[HSE06@PBE] HfZr3O8 (P-4m2): calculated minimum direct band gap = 6.142 eV
[PBE+rVV10L] ZrSnTe4 (I-4) (remark: doubtful: the gap is so narrow that the bands may be crossed or inverted): calculated minimum direct band gap = 0.559 eV